Computed values

ScZrC (P2_1/c) was studied in r²SCAN, where its states at the Fermi level equals 0.68 per eV per atom.